Calculated properties

HSE06-D3(BJ)//r2SCAN+rVV10 predicts that the etch step (*Si)Ge(OH)3 + HF(g) → *SiH + GeF(OH)3(g) (HF breaking the last Ge-Si back bond) on Si(111), with one H on each top Si atom (1.15 nm² cell) (remark: not checked against measurements) has a reactant adsorption energy (negative if bound) of -0.56 eV, an overall reaction energy (isolated reactants to isolated products) of 0.17 eV, a reaction energy ΔEr (free reactants to adsorbed products, desorption excluded) of -0.13 eV and an energy required to desorb the volatile reaction product of 0.31 eV. HSE06-D3(BJ)//r2SCAN+rVV10 predicts that the reaction O-HfCl3* + NH3 → O-HfCl2(NH2)* + HCl (co-reactant's ligand exchange; following O-H* + HfCl4 → O-HfCl3* + HCl; the grafted Hf is bonded to one O and one OH of the surface) on α-cristobalite SiO2(101) with 4.9 single silanols per nm² (1.63 nm² cell) (remark: not checked against measurements) has an adsorption energy before reaction (negative if bound) of -1.22 eV, a reaction energy ΔE, separated reactants → separated products of 0.88 eV, a ΔE_rxn from the separated reactants to the separated products, at the most favourable site found of 0.83 eV, an E(adsorbed products) − E(separated reactants), before desorption of 0.52 eV and an energy needed to release the adsorbed product into the gas phase of 0.36 eV. ωB97M-V//r2SCAN+rVV10 with a CCSD(T) cluster correction gives the reaction O-H* + AlCl3 → O-AlCl2* + HCl (first ligand exchange) on Ge(100)-2×1 covered by OH and H (one each per dimer), same-side OH arrangement along the dimer row (1.28 nm² supercell) (remark: not checked against measurements) an adsorption energy before reaction (negative if bound) of -2.34 eV, a reaction energy ΔE, separated reactants → separated products of -1.32 eV, an E(adsorbed products) − E(separated reactants), before desorption of -1.50 eV and an energy needed to release the adsorbed product into the gas phase of 0.19 eV. RPBE//r2SCAN+rVV10 gives the ligand transfer F* + AlCl(CH3)2 → Cl* + AlF(CH3)2, which hands Cl to a top Zn atom (originally bonded to 4 F and 1 O; already with 1 Cl in place of as many F) on (10-10) surface of fluorinated wurtzite-type ZnO, 11.9 F atoms/nm² (1.34 nm² supercell) (remark: not checked against measurements; the surface is metastable, as it has a lower form) an adsorption energy before reaction (negative if bound) of -0.49 eV, an overall reaction energy, separated reactants to separated products of -0.51 eV, an energy of the adsorbed products relative to the separated reactants, before desorption of -0.81 eV and an energy of the desorbed gaseous product relative to its adsorbed state of 0.30 eV. r2SCAN+rVV10 predicts that the reaction N-SiH2I* + H → N-SiHI* + H2 (hydrogen abstraction by a radical; following N-H* + SiH2I2 → N-SiH2I* + HI; the grafted Si is bonded to one NH of the surface) on β-Si3N4(0001) with 6.0 NH2 and 6.0 NH per nm² (1.50 nm² cell) (remark: not checked against measurements; no other adsorption site was searched) has a reactant adsorption energy (negative if bound) of -0.10 eV. ωB97M-V//r2SCAN+rVV10 predicts that the ligand transfer F* + GaCl3 → Cl* + GaFCl2, which hands Cl to a top Al atom (originally bonded to 5 F) on α-AlF3(01-12) at its fivefold site (1.92 nm² cell) (remark: not checked against measurements) has an adsorption energy before reaction (negative if bound) of -1.80 eV. RPBE//r2SCAN+rVV10 gives the reaction O-H* + ZnEt2 → O-ZnEt* + C2H6 (first ligand exchange) on anatase TiO2(001) surface hydroxylated with 4.7 singly coordinated (terminal) OH per nm² (1.28 nm² supercell) (remark: not checked against measurements) an adsorption energy before reaction (negative if bound) of 0.35 eV, a reaction energy ΔE, separated reactants → separated products of -1.27 eV, an E(adsorbed products) − E(separated reactants), before desorption of -0.99 eV and an energy needed to release the adsorbed product into the gas phase of -0.28 eV. ωB97M-V//r2SCAN+rVV10 predicts that the etch step (*Ge)(*GeH)(*Si)SiH + HF(g) → (*Ge)(*GeH)(*Si)SiF + H2(g) (HF replacing H) on Si0.5Ge0.5(100)-2×1 capped with one H per dimer atom (Si site with initial d(Si–H) = 1.49 Å, d(Si–Si) = 2.36 Å, d(Si–Ge) = 2.40, 2.45 Å, 1.22 nm² supercell) (remark: not checked against measurements; one random arrangement of the alloy) has an adsorption energy before reaction (negative if bound) of -0.21 eV, an overall reaction energy, separated reactants to separated products of -0.96 eV, an energy of the adsorbed products relative to the separated reactants, before desorption of -1.02 eV and an energy of the desorbed gaseous product relative to its adsorbed state of 0.06 eV. r2SCAN+rVV10 predicts that the etch step NF3(g) → F (on 1 Si) + NF2 (on 1 Si) (NF3 breaking its N-F bond) on bare NiSi(010), in the setting Pnma, whose b is the shortest axis (1.13 nm² cell) (remark: not checked against measurements; the surface is metastable, as it has a lower form) has an adsorption energy before reaction (negative if bound) of -0.45 eV and a reaction energy ΔEr from the isolated reactants to the product of -4.69 eV. rev-vdW-DF2//r2SCAN+rVV10 predicts that the reaction O-AlEt2* + H2O → O-AlEt(OH)* + C2H6 (co-reactant's ligand exchange; following O-H* + AlEt3 → O-AlEt2* + C2H6; the grafted Al is bonded to one O and one OH of the surface) on amorphous InGaZnO4 with 6.9 OH/nm² (1.16 nm² supercell) (remark: not checked against measurements; one patch of a glass that a learned potential made; the reference surface relaxed to a lower form) has an adsorption energy before reaction (negative if bound) of -0.68 eV, a reaction energy ΔE, separated reactants → separated products of -0.85 eV, a ΔE_rxn from the separated reactants to the separated products, at the most favourable site found of -1.79 eV, an E(adsorbed products) − E(separated reactants), before desorption of -1.01 eV and an energy needed to release the adsorbed product into the gas phase of 0.16 eV. rev-vdW-DF2//r2SCAN+rVV10 gives the reaction AsH3(g) → AsH2* + H* (dissociative adsorption) at the two atoms of one dimer (bare Si and bare Si) on clean Si0.25Ge0.75(001)-2×1, strained to the lattice of Si (−3.0%) (2.36 nm² cell) (remark: not checked against measurements; one random arrangement of the alloy) an adsorption energy before reaction (negative if bound) of -0.73 eV and an overall reaction energy, from the separated reactants to the product of -2.12 eV. RPBE//r2SCAN+rVV10 gives the reaction O-H* + Hf(NEtMe)4 → O-Hf(NEtMe)3* + HNEtMe (first ligand exchange) on hydroxylated α-Al2O3(0001), with 5.1 terminal OH and 5.1 bridging OH per nm² (1.37 nm² supercell) (remark: not checked against measurements) an adsorption energy before reaction (negative if bound) of 0.60 eV, a reaction energy ΔE, separated reactants → separated products of -0.50 eV, a ΔE_rxn from the separated reactants to the separated products, at the most favourable site found of -0.63 eV, an E(adsorbed products) − E(separated reactants), before desorption of 0.33 eV and an energy needed to release the adsorbed product into the gas phase of -0.83 eV. HSE06-D3(BJ)//r2SCAN+rVV10 gives the reaction BH3(g) → BH2* + H* (dissociative adsorption) at the two atoms of one dimer (bare Ge and bare Ge) on clean Si0.75Ge0.25(001)-(2×1) strained to Si (−1.0%) (2.36 nm² supercell) (remark: not checked against measurements; one random arrangement of the alloy) an adsorption energy before reaction (negative if bound) of -1.49 eV and an overall reaction energy, from the separated reactants to the product of -1.42 eV. r2SCAN+rVV10 gives the ligand transfer F* + SiCl2(CH3)2 → Cl* + SiFCl(CH3)2, which hands Cl to a top Ga atom (originally bonded to 5 F) on fivefold-coordinated site on GaF3(01-12) (2.01 nm² supercell) (remark: not checked against measurements) an adsorption energy before reaction (negative if bound) of -1.12 eV and an energy of the adsorbed products relative to the separated reactants, before desorption of -1.66 eV. HSE06-D3(BJ)//r2SCAN+rVV10 gives the ligand transfer F* + SiCl2(CH3)2 → Cl* + SiFCl(CH3)2, which hands Cl to a top Hf atom (originally bonded to 5 F and 3 O) on fluorinated m-HfO2(-111), F areal density 18.3 × 10¹⁴ cm⁻² (1.31 nm² supercell) (remark: not checked against measurements; the starting site has a lower form; the surface is metastable, as it has a lower form) an adsorption energy before reaction (negative if bound) of -0.70 eV and an energy of the adsorbed products relative to the separated reactants, before desorption of 0.52 eV. RPBE//r2SCAN+rVV10 gives the reaction NH3(g) → NH2* + H* (dissociative adsorption; NH2 goes to the Ga atom and H to the N atom) at two bonded surface atoms (bare Ga and bare N) on adsorbate-free GaN(10-10) with one In incorporated in the top layer at the closest like site not bonded to the reaction center (1.32 nm² supercell) (remark: not checked against measurements; the adsorbed state is at another site) an adsorption energy before reaction (negative if bound) of -1.05 eV. HSE06-D3(BJ)//r2SCAN+rVV10 predicts that the reaction H2(g) + CH3* → H* + CH4(g) (exchange with a surface group; the molecule's H atom bonds to the surface group's C atom, and the rest of the molecule stays on the surface) at a surface Ga atom on GaN(0001) with co-adsorbed H on surrounding sites (θ_H = 0.75 ML, neighbouring Ga site occupied by H, cell area 1.05 nm²) (remark: not checked against measurements) has an adsorption energy before reaction (negative if bound) of -0.24 eV, a reaction energy ΔE, separated reactants → separated products of -0.14 eV, an E(adsorbed products) − E(separated reactants), before desorption of -0.50 eV and an energy needed to release the adsorbed product into the gas phase of 0.36 eV. rev-vdW-DF2//r2SCAN+rVV10 gives the reaction O-H* + AlMe2Cl → O-AlMeCl* + CH4 (first ligand exchange) on amorphous Ta2O5 with 4.7 OH/nm² (1.27 nm² supercell) (remark: not checked against measurements; one patch of a glass that a learned potential made; other bonds change too) an adsorption energy before reaction (negative if bound) of -2.06 eV.